{"compound": "S_C defect near the polar-face SiO2/4H-SiC interface", "system": "in 4H-SiC, 1.2 Å from Si-face SiO2/4H-SiC(0001) interface 1, site coordinated by 4 Si", "method": "DFT-HSE06", "remark": "one site in one model; a metastable level; this method missed its lab check", "(+2/+1) charge transition level above the VBM of 4H-SiC [eV]": 2.56, "+2/+1 transition level below the CBM of 4H-SiC [eV]": 0.57, "+2/+1 CTL referenced to the VBM of amorphous SiO2 [eV]": 4.73, "thermodynamic transition level (+2/+1), energy below the conduction band minimum of amorphous SiO2 [eV]": 2.74, "(+1/0) charge transition level above the VBM of 4H-SiC [eV]": 2.55, "+1/0 transition level below the CBM of 4H-SiC [eV]": 0.58}